* Si in No. 227, ordered alloy with Ge substituting for 1 of 16 Si atoms, charge-neutral Si<sub>15</sub>Ge cell with F-43m symmetry, under [111] uniaxial tensile stress, remaining stresses zero: RPBE (remark: not checked against measurements; earlier instabilities weren't tested) ideal tensile strength σ<sub>ideal</sub> at the first Cauchy stress maximum 17.8 GPa, nominal tensile strain at the stress maximum 17.5 %, change in ideal tensile strength relative to the pure host -2.9 %
* TiN in No. 225, constant hydrostatic P = 8 GPa, tension ∥ [100], other σ<sub>ij</sub> relaxed, σ and ε referenced to the state under P alone: PBEsol (remark: not checked against measurements; in r2SCAN an instability sets in before the peak) ideal tensile strength σ<sub>ideal</sub> at the first Cauchy stress maximum 42.1 GPa, nominal tensile strain at the stress maximum 15 %